First-principles data

## InScYN3, (010) surface slab, about 7 Å thick (on the ordered crystal's own axes), with Ga for the outermost Y
DFT-HSE06 results
theoretical band gap: 1.24 eV